Ni-site Zn in amorphous Ni55W45, mean over sites | DFT-r2SCAN (remark: not checked against measurements; a learned potential made the glass; some hops end in hardly any well; only 1 site gave a value; sites were chosen for an easy hop of the host's atom) | Em (hop into adjacent Ni vacancy) 1.67 eV